DFT results

With r2SCAN, we obtain for the (10-14) surface of RbInO2 (R-3m) a surface energy σ of 0.47 J/m^2. Calculations on Cu2AgSbS4 (I-42m) with r2SCAN+rVV10 yield an incompressibility of 73 GPa. With r2SCAN+U, we obtain for CoRb2Te3O12 (P4332) a ρ of 5.37 g/cc and a decomposition energy (negative if stable) of -26 meV per atom. With r2SCAN, we obtain for ordered In2Se1.5S1.5 (I41md) a ρ of 4.99 g/cc, a decomposition energy (negative if stable) of 18 meV per atom and an E_coh of 3.32 eV atom⁻¹. With r2SCAN, we obtain for RhCaO3 (I4/m) a shear elastic modulus of 81 GPa and a Young's modulus of elasticity of 207 GPa. Calculations on RuPrSi (P4/nmm) with PBEsol (remark: 4f moments left out) yield a net magnetization of 0.00 μB/atom. Calculations on the (0 1 0) facet of V12BeCa3O32 (P1) with r2SCAN yield a surface energy σ of 0.47 J/m^2. Calculations on the (10-12) surface of ZrTiN2 (P63/mmc) with r2SCAN yield a workfunction of 3.79 eV. With r2SCAN+rVV10, we obtain for CuY6Cs5Se12 (P321) a ρ of 4.81 g/cc, a decomposition energy (negative if stable) of 21 meV per atom and an E_coh of 4.70 eV atom⁻¹. With r2SCAN, we obtain for WNb2O8 (Pmmn) a weighted surface energy of the Wulff shape of 0.72 J/m^2, a proportion of the equilibrium particle surface occupied by the dominant facet type of 40 %, an equilibrium morphology flatness of 1.46, a crystal elongation from the Wulff construction of 1.01 and a formation energy at a particle size of 5 nm of -2.580 eV atom⁻¹. Calculations on Ga4Nb20As8O (Cm) (nonmagnetic calculation) with r2SCAN yield a cell volume per atom of 16.4 Å³/atom. With r2SCAN, we obtain for CoMn4Sb2 (I4/mcm) a ρ of 6.98 g/cc, an E_coh of 3.38 eV atom⁻¹ and a total DOS at the Fermi energy of 0.279 per eV per atom. With r2SCAN, we obtain for the (1 1 -3) facet of Ga4Mn3 (C2/m) a surface energy σ of 1.11 J/m^2. With r2SCAN+rVV10, we obtain for the (01-12) facet of Al2Mg2Si6C7O3 (P-3m1) a surface energy σ of 2.96 J/m^2. Calculations on a neutral missing N atom in Cr3Mg2N5 (Cmc21) (in the nitrogen-rich limit) with r2SCAN yield a formation energy E_f of 2.70 eV. Calculations on ZnK4As2 (R-3m) with HSE06+D3 yield a theoretical smallest direct band-gap energy Eg,dir of 1.60 eV, a theoretical band-gap energy (incl. SOC) of 1.51 eV, a ρ of 2.58 g/cc and a decomposition energy (negative if stable) of 10 meV per atom.